First-principles data

hexagonal Ti₃SiC₂ (space group P6₃/mmc), In replacing C
functional: PBEsol on r²SCAN geometries
remark: not checked against measurements
heat of solution of indium (references: bulk In, diamond-phase carbon): 7.41 eV

cubic HfN (space group Fm3̄m), In replacing N
functional: RPBE on r²SCAN geometries
remark: not checked against measurements
solution energy of In relative to bulk In and N₂: 10.24 eV